Simulation summary

magnesium acetylide (MgC<sub>2</sub>) [P4<sub>2</sub>/mnm, tetragonal], +1.6% biaxial strain in the (110) plane by GGA-PBEsol -> calculated band gap 2.41 eV
InCu<sub>2</sub>LaO<sub>4</sub> [P-3m1, trigonal] by AM05 -> hole mass (harmonic mean over directions) 1.928 m_e, shear modulus (Hill average) 23.89 GPa, Young's modulus (Hill average) 66.79 GPa, elastic constant C11 139.1 GPa, elastic constant C12 74.63 GPa
NbTiY<sub>2</sub>Ge<sub>2</sub> [P-4m2, tetragonal] by DFT-LDA -> energy of formation -0.75 eV per atom
VNiGa [I4mm] by HSE -> volume 12.3 Å³ per atom
Bi2Te3 [Pnma] by HSE06+D3(BJ) -> energy of formation -0.21 eV per atom [experiment: Bi2Te3 (hexagonal, R-3m): formation enthalpy = -78.7 kJ/mol (298 K)]
Al<sub>2</sub>SnFe<sub>3</sub> [P4/mmm, tetragonal] by HSE (remark: doubtful) -> elastic constant C11 105.2 GPa, elastic constant C12 83.16 GPa, elastic constant C13 57.22 GPa, elastic constant C33 79.52 GPa, elastic constant C44 -233.3 GPa
BeNaP [P-6m2, hexagonal] by TPSSh -> calculated smallest direct gap 2.273 eV
cobalt metaphosphate (CoP<sub>2</sub>O<sub>6</sub>) [P-31m, trigonal] by TPSSh (remark: not the ground state) -> calculated band gap 3.22 eV
Zn4SeS2Te [I-4], -1% biaxial strain in the (100) plane by Stillinger-Weber (force field) -> volume 22.6 Å³ per atom
AlAg<sub>3</sub> [P-6m2, hexagonal] by r²SCAN -> volume 16.8 Å³ per atom
KGeTaO5 [C2/c] by r²SCAN (remark: without LO-TO splitting) -> top optical phonon 948 cm⁻¹
TaWGe2Si2 [Cmmm] by WC -> density of states within about 0.2 eV of the Fermi level 0.252 states/eV per atom
SnTiHfO<sub>6</sub> [P312, trigonal], at 1.5 GPa by GGA-PBEsol -> lowest optical phonon at the zone centre (negative if imaginary) 63.49 cm⁻¹, mean electronic relative permittivity 5.612, long-wavelength refractive index (mean over directions) 2.369, birefringence (extraordinary less ordinary index) -0.224
PtNbSi [P4/nmm, tetragonal] by HSE (remark: without LO-TO splitting) -> top optical phonon 452 cm⁻¹
BiAlCd<sub>2</sub>O<sub>6</sub> [R3, rhombohedral] by r²SCAN -> volume 11.7 Å³ per atom
InNi<sub>2</sub>Mg [P6<sub>3</sub>/mmc, hexagonal] by DFT-LDA (remark: doubtful: it includes the strain energy of another functional's geometry) -> energy of formation -0.20 eV per atom